Simulation summary

tausonite (SrTiO$_{3}$), platinum interstitial defect (Pt$_{i}$) / r²SCAN / Bader charge of the Pt atom (defect charge +4) 1.08 e / Bader charge of the Pt atom (defect charge +3) 0.96 e / Bader charge of the Pt atom (defect charge +2) 0.74 e
diamond cubic Si in Fd$\bar{3}$m, No. 227, gold at a substitutional site paired with a vanadium interstitial defect, N↑ − N↓ equivalent to 2 μB at q = 0 and 3 μB at q = -1 / DD-r2SCAN (remark: such values missed their lab check) / emission width at 0 K (electron capture at charge 0) 0.11 eV / emission width at 0 K (hole capture at charge -1) 0.07 eV
cubic BN, carbon–carbon complex (C$_{B}$–C$_{N}$), charge +1, spin 1/2, about Cs symmetry, nucleus: B with 3 N at 1.53 to 1.54 Å and 1 C at 1.72 Å, 1.72 Å from the atom with the most spin / HSE / quadrupole coupling eQVzz/h of ¹¹B 0.95 MHz / field-gradient asymmetry η 0.26 / net spin on the atom (in its Voronoi cell) 0.099 electrons / net s spin on the atom (in its PAW sphere) 0.004 electrons / net p spin on the atom (in its PAW sphere) 0.072 electrons
zinc-blende InP in F$\bar{4}$3m, No. 216, beryllium–nitrogen complex (Be$_{In}$–N$_{P}$), charge +2, Cs symmetry, further mode above the host's phonon bands: the highest of 4, largest on a P with 4 In as neighbours / r²SCAN / harmonic wavenumber 359 cm-1
monoclinic HfO$_{2}$ in P2$_{1}$/c, No. 14, lanthanum–scandium complex (La$_{Hf}$–Sc$_{Hf}$), charge -1, spin 1/2, about C1 symmetry, nucleus: Hf with 7 O at 2.05 to 2.22 Å, 3.05 Å from the atom with the most spin / r2SCAN on HSE06 geometries (remark: this charge is never the stable one; the isotropic part lacks core polarization) / isotropic ¹⁷⁷Hf hyperfine coupling a -8.60 MHz / axial ¹⁷⁷Hf hyperfine coupling b (A∥ = a + 2b) -0.42 MHz
rearranged form of bare C54-TiSi$_{2}$(001), after adsorbing 3.8 Br per nm², simulation cell with a 1.57 nm² cross-section parallel to the surface / rev-vdW-DF2//r2SCAN+rVV10 (remark: a rebuilt layer, which a real surface needn't reach) / work function 5.22 eV / change in work function from the unmodified surface 0.64 eV
otherwise H-saturated 3C-SiC(001)-2×1 slab, reaction NH2* → NH2(g) (desorption of a radical) at a surface Si atom, co-adsorbed H on an adjacent Si, slab supercell with 1.52 nm² surface area per side / HSE06-D3(BJ)//r2SCAN+rVV10 (remark: not checked against measurements) / desorption energy 4.31 eV
amorphous In-Zn-O with In:Zn = 2:1, Zn atom (bonded to 5 O at 1.88 to 2.29 Å), defect-free quenched configuration #8 / HSE06 on r2SCAN geometries (remark: such values missed their lab check; a learned potential made the glass) / quadrupole coupling C_Q of ⁶⁷Zn -21.3 MHz
single Sb adatom on the Ti(0001) surface / transition-state theory on PBEsol (remark: the same calculation in r2SCAN+rVV10 missed its lab check on barriers; the program warned about an electronic state; only a scale, as the barrier is under 3 kT) / rate per path of hopping in the easiest direction (100 °C) 1.3e+11 s⁻¹ / rate per path of hopping in the easiest direction (250 °C) 2.9e+11 s⁻¹ / rate per path of hopping in the easiest direction (400 °C) 4.4e+11 s⁻¹
oxidation of the Si–Si bond in the silicon cluster model SiH$_{2}$(OH)-SiF$_{3}$ by HO$_{2}$⁻ in aqueous solution, explicit solvation by 3 extra waters, 1 molar etchant, oxidation in more than one elementary step / LC-ωPBE-D3(BJ)/SMD//B3LYP-D4 (remark: this method missed its lab check; counts from a minimum that may not be reached) / Gibbs energy barrier at 25 °C (largest rise from the reactants or any minimum reached first, even off the path) 63.9 kJ/mol / log10 of the Eyring rate per bond in s⁻¹ (25 °C, 1 mol/L of etchant) 1.6
Hf1 O4 Zr1 in Pc, No. 7, aluminum dopant on a hafnium site (Al$_{Hf}$), N↑ − N↓ equivalent to 1 μB at q = 0 and 0 μB at q = -1 / HSE06 + one-dimensional multiphonon theory (remark: the same atoms are lower as another defect; the host also self-traps holes; from an extrapolated curve; near or past the s-wave limit, so it only shows fast capture; such values missed their lab check badly, and real capture can be far faster) / direct multiphonon capture cross-section at 300 K (hole capture at charge -1) 2.2e-13 cm² / direct multiphonon capture cross-section at 150 K (hole capture at charge -1) 4.7e-13 cm² / direct multiphonon capture cross-section at 450 K (hole capture at charge -1) 1.4e-13 cm² / direct multiphonon capture coefficient at 300 K (hole capture at charge -1) 1.6e-06 cm³/s / activation energy of the capture cross-section near 300 K (hole capture at charge -1) -0.03 eV
SiO$_{2}$(101) (α-cristobalite, 4.9 single silanols/nm²), reaction Mg-O-H* + GaMe3 → Mg-O-GaMe2* + CH4 (next cycle's ligand exchange; following O-H* + MgCp2 → O-Mg(C5H5)* + CpH and then O-Mg(C5H5)* + H2O → O-Mg(OH)* + CpH; the grafted Mg is bonded to two O and one OH of the surface), calculated in a cell of 1.63 square nanometers / r2SCAN+rVV10 (remark: this method missed its lab check on barriers; a higher saddle may lie on the way; the starting surface has a lower form) / activation barrier (from the adsorbed state) 1.32 eV / transition-state energy (relative to the separated reactants) 0.01 eV / reverse barrier (from the adsorbed products) 1.36 eV
amorphous InGaZnO4, O atom (bonded to 2 In and 1 Ga; 2.97 Å from the defect) at an O vacancy holding one H (charge -1; as H on metal; the missing O was bonded to 1 In and 2 Ga; nearest metals Ga at 1.7 Å, Ga at 1.8 Å, In at 2.4 Å, Zn at 2.8 Å and Zn at 3.2 Å) / LAK on r2SCAN geometries (remark: such values missed their lab check; a learned potential made the glass; metals trap two of the electrons, and in HSE06 such forms are almost never as stable as charge +1) / quadrupole coupling C_Q of ¹⁷O 3.97 MHz
clean Rh(111), Cl atom (bonded to W) of intact adsorbed WCl5, coverage 1.01 × 10¹⁴ cm⁻² / r2SCAN ΔSCF on r2SCAN+rVV10 geometries (remark: not checked against measurements; includes a rearrangement of the slab; may be in another magnetic state; at best metastable, as a reacted form is lower) / initial-state part of the Cl 2p3/2 shift (relative to Cl bonded to H in gaseous HCl, after adding the adsorbate-free surface's work function) -0.63 eV
CH$_{2}$C(CH)N* → CH$_{2}$CCH* + N*, Al/Cu-terminated θ-CuAl$_{2}$(101) / RPBE//rev-vdW-DF2 (remark: the surface itself rearranges) / activation barrier from the adsorbed reactant 0.91 eV
the reaction CH3CCHC(CH3)O* → CH3CCHCCH3* + O* on Co/Si-terminated CoSi2(110) / rev-vdW-DF2 (remark: not checked against measurements) / reaction energy (each species adsorbed separately) -1.58 eV
Ta_4 on clean RuAl(110), lowest-energy geometry found, no chemical reaction with the support / GGA-PBEsol (remark: the same calculation in r2SCAN+rVV10 missed its lab check) / binding energy per atom against isolated adatoms (positive if bound) -0.11 eV / energy to detach one atom as an isolated adatom 0.03 eV / energy per atom relative to the bulk metal 0.79 eV / binding energy per atom against free atoms (positive if bound) 8.15 eV / energy to split into adsorbed clusters of 2 and 2 atoms 0.71 eV
the reaction CHCHCHCHCHCCHCH* → CHCHCHCHCCHCH* + CH* on Al/Cu-terminated η2-CuAl(001) (axes b < c < a) / harmonic transition-state theory on r2SCAN+rVV10//rev-vdW-DF2 (remark: the same calculation in rev-vdW-DF2 missed its lab check on barriers) / log10 of the forward rate constant in s⁻¹ (200 °C) -1.0 / log10 of the forward rate constant in s⁻¹ (300 °C) 1.4 / log10 of the forward rate constant in s⁻¹ (400 °C) 3.1 / log10 of the backward rate constant in s⁻¹ (300 °C, per site at unit coverages) 2.8
amorphous Si4O5N2, reaction Si-O + HBr → Si-Br + H-O of one molecule with one Si-O bond, at one 1.61 Å bond picked as typical, with the attacked Si bonded to 3 O and 1 N, and the leaving O to 2 Si at an angle of 149° to the bond / transition-state theory on r2SCAN+rVV10 (remark: not checked against measurements; a learned potential made the glass; the attacked bond doesn't fully break; no tunnelling or back reaction) / log10 of the prefactor in s⁻¹ (including the zero-point term, 900 °C) 12.5
rutile SnO2 in P42/mnm, As on O's site, charge +3, As relaxed off the site, like an interstitial beside a vacancy, no free-carrier scattering, 1e20 defects/cm³, 300 K, relaxation-time approximation / r2SCAN + T-matrix and Boltzmann transport (remark: this method missed its lab check on dopants that give free carriers; the defect's scattering is probably a little low) / phonon frequency (below which 50% of the heat is carried) 2.3 THz / phonon mean free path (below which 50% of the heat is carried) 32 nm
amorphous In-Ga-O with In:Ga = 1:2, O atom (neighbours Ga at 1.85 Å (which has 4 O), Ga at 1.97 Å (4 O), Ga at 2.35 Å (5 O), In at 2.42 Å (6 O); 2.65 Å from the defect) at an O vacancy (charge +1; the missing O was bonded to 1 In and 2 Ga; nearest metals Ga at 2.0 Å, In at 2.0 Å, Ga at 2.5 Å, Ga at 3.0 Å and Ga at 3.4 Å) / LAK on r2SCAN geometries (remark: a learned potential made the glass; this form is never the stable one in HSE06) / net s spin on the atom (in its PAW sphere) 0.005 electrons / net p spin on the atom (in its PAW sphere) 0.046 electrons
amorphous In-Ga-O with In:Ga = 3:1, In atom (bonded to 6 O; to 5 O without the defect; 3.23 Å from the defect) at interstitial H (charge -1; as a hydroxyl; nearest metals In at 2.5 Å, In at 2.5 Å, In at 2.6 Å, In at 2.8 Å and In at 3.2 Å) / LAK on r2SCAN geometries (remark: such values missed their lab check, which had only other elements; a learned potential made the glass; metals trap two of the electrons, and in HSE06 such forms are almost never as stable as charge +1; includes a lasting rearrangement of the glass) / quadrupole coupling C_Q of ¹¹⁵In -154 MHz
amorphous In-Ga-Zn oxide (In:Ga:Zn = 2:1:2), Zn atom (bonded to 5 O at 1.96 to 2.17 Å), defect-free, quenched sample 7 / HSE06 on r2SCAN geometries (remark: such values missed their lab check; a learned potential made the glass) / quadrupole coupling C_Q of ⁶⁷Zn -8.6 MHz
Ti diffusion along the coincidence interface of Ru(0001) with Si-terminated 3C-SiC(111), matched at 4:3 surface cells, rotated by 30°, SiC strained by 1.4% and 1.4% / GGA-PBEsol (remark: the same calculation in r2SCAN missed its lab check; an idealized interface) / segregation energy from its most stable site in bulk Ru (negative if bound) -0.95 eV